We ran r2SCAN on HSE06 geometries on As on N's site next to Zn on Ga's site in wurtzite GaN (space group P63mc) (charge 0, spin 1/2, about Cs symmetry, nucleus: Ga with 4 N at 1.93 to 1.95 Å, 5.0 Å from the atom with the most spin, mean of 2 alike) and found that its ⁶⁹Ga nuclear quadrupole coupling eQV_zz/h is -5.14 MHz and its Voronoi spin population of the atom is 0.004 electrons.